Zn6HfO8 in Fm-3m | DFT (r2SCAN) | E$_{f}$: -1.86 eV per atom
Ag1 Cu1 in Pmmn, orthorhombic | DFT (PBEsol) | speed of sound (shear waves, polycrystal): 1.866 km s⁻¹ | elastic Debye temperature θ$_{D}$: 259.1 K